Simulation summary

[r2SCAN+U] MnRhVO6 in P-31c: nearest-neighbour V–O distance = 1.88 angstrom, nearest-neighbour Mn–O distance = 1.90 angstrom, nearest-neighbour Rh–O distance = 2.00 angstrom